Calculated properties

polar Pca2₁ Hf0.5Zr0.5O2 containing Sr on 3.12% of cation sites together with compensating O-site vacancies on 1.56% of O sites, (111) film at -1% biaxial strain, one quasi-random Zr16Hf15SrO63 cell, uniform polarization reversal with oxygen crossing the cation planes, through Pbcm by r2SCAN+rVV10 -> mean distance moved by the anions relative to the cations 0.670 Å, average dynamical charge per anion along the switching path -2.02 e
Ce-doped polar orthorhombic ZrO2 (Pca2₁) with Ce on 12.5% of cation sites, (111) film at +2% biaxial strain, one quasi-random Zr28Ce4O64 cell, uniform polarization reversal through the tetragonal structure by r2SCAN+rVV10 -> mean distance moved by the anions relative to the cations 0.477 Å, average dynamical charge per anion along the switching path -1.94 e